Calculated properties

* SiO2/4H-SiC (polar faces, model 4), model's 3 C atoms bonded to three Si and one C in the 4H-SiC in a stack: PBEsol on HSE06 geometries (remark: atoms' shifts narrowly missed their lab check; one small model of the interface) mean initial-state C 1s binding-energy shift (relative to the mean line inside the 4H-SiC) 0.55 eV, lowest initial-state C 1s binding-energy shift (relative to the mean line inside the 4H-SiC) 0.47 eV, highest initial-state C 1s binding-energy shift (relative to the mean line inside the 4H-SiC) 0.60 eV